SnZnCu2Te3Se [Cm] by hybrid DFT (HSE06) => calculated direct band gap 0.54 eV
barium dititanate (BaTi2O5) [C2] by hybrid DFT (HSE06) => calculated direct band gap 4.21 eV
CeHfO4 [C2/c] by hybrid DFT (HSE06) => calculated direct band gap 3.54 eV
Ta3SeI3Br4 [P3m1] by rev-vdW-DF2 => calculated direct band gap 0.73 eV
2H-strontium nickelate by hybrid DFT (HSE06) => calculated direct band gap 3.32 eV, ρ_calc 5.43 g cm⁻³, formation energy with respect to competing phases 27 meV/atom
half-Heusler CoHfSb, spin-restricted by DFT (r2SCAN) => calculated direct band gap 2.04 eV
Cu2ZnGeTeS3 [P1] by hybrid DFT (HSE06) => calculated direct band gap 1.49 eV, calculated band gap including spin-orbit coupling 1.43 eV
half-Heusler BeLiSb [F-43m] by HSE06+D3 => calculated direct band gap 2.54 eV, calculated band gap including spin-orbit coupling 1.30 eV, ρ_calc 4.89 g cm⁻³, formation energy with respect to competing phases -30 meV/atom
tricalcium aluminate (Ca3Al2O6) [R3] by hybrid DFT (HSE06) => calculated direct band gap 5.22 eV, ρ_calc 2.95 g cm⁻³, formation energy with respect to competing phases 54 meV/atom; vs observed: Ca3Al2O6 (Pa-3): density = 3.04 g/cm³ (293 K)
nitronium hexafluoroarsenate ((NO2)AsF6) [C2/m] by hybrid DFT (HSE06) => calculated direct band gap 6.01 eV, calculated band gap including spin-orbit coupling 5.96 eV
stannite HgCu2GeS4 by r2SCAN+rVV10 => calculated direct band gap 0.31 eV; vs observed: HgCu2GeS4 (high-temperature orthorhombic, Pmn21): band gap = 1.6 eV
CdAg2GeSe2S2 [C2] by hybrid DFT (HSE06) => calculated direct band gap 1.30 eV, calculated band gap including spin-orbit coupling 1.26 eV
WInO4 [P-1] by r2SCAN+rVV10 => calculated direct band gap 0.85 eV
PrTlS2 [R-3m] by hybrid DFT (HSE06) (remark: 4f levels left out) => calculated direct band gap 2.96 eV
yttrium indium oxide (YInO3) [Pnma] by hybrid DFT (HSE06) => calculated direct band gap 4.28 eV
VRe2O9 [Cmc21] by hybrid DFT (HSE06) => calculated direct band gap 3.22 eV